Calculated properties

Mo4TeS3Se4, 2D sheet; r2SCAN; electron band mass: 0.51 mₑ